DFT results

We ran r2SCAN+D3(BJ) on a neutral Cd vacancy (V_Cd) (site 1 of 2) in MgCd2Zn5O8 (Pm, No. 6) (32 atoms/cell) and found that its M_tot per cell is 1.942 μB and its largest atomic spin magnetic moment is 0.496 μB.

When substitutional Ru on the Zn site (Ru_Zn) in cubic ZnSe (1 in every 16 substituted) is calculated with OFR2 (remark: doubtful: a missing or small moment may come from starting with too little spin, or none), the M_tot per cell is 2 μB and the largest atomic spin magnetic moment is 1.367 μB.